Simulation summary

Compound & System & Method & Remark & Result \\
\hline
low-density a-InGaZnO$_4$ model with ρ = 5.24 g·cm⁻³ & O atom (bonded to 2 In and 2 Zn; 3.82 Å from the defect) at interstitial H (charge -1; as H on metal; nearest metals Ga at 1.6 Å, Ga at 1.8 Å, Ga at 2.6 Å, Zn at 2.7 Å and Zn at 3.4 Å) & r²SCAN & such values missed their lab check; a learned potential made the glass; usually not the lowest form at this charge & quadrupole coupling C_Q of ¹⁷O 2.52 MHz; field-gradient asymmetry η 0.19 \\
amorphous SiO$_2$ with 4.1 OH groups/nm² & C atom (in a molecule with no bond to the surface; bonded to 2 O and C) of intact adsorbed tBuCOOH, surface coverage 0.69 nm⁻² & r2SCAN on r2SCAN+rVV10 geometries & one small patch, and a learned potential made the glass; the surface is metastable, as it has a lower form & Bader charge of C (ground state) 1.57 e \\